Computed values

Crystal	Space group	Theory	Remark	Result
VSe (vanadium monoselenide)	No. 166	PBE	doubtful	maximum local spin moment 2.483 μ_B
Mo	Fm-3m	rSCAN	-	electronic density of states near the Fermi level (within about 0.2 eV) 1.169 states/eV per atom; mean magnitude of the group velocity on the Fermi surface 5.731 10⁵ m/s